Computed values

- PbCdI4 (P3m1), +3.6% isotropic strain within the (0001) plane: DFT-LDA min. optical phonon freq. at Γ (imag. as negative) 17.32 cm-1
- Pd3Cu (Pmmm): PET-OMat-S (machine-learned potential) (remark: without LO-TO splitting) highest optical phonon frequency at Γ 210 cm-1